Simulation summary

TiPtSi [P63mc] / PET-OMAD-S (machine-learned potential) / ΔH$_f$: -0.97 eV per atom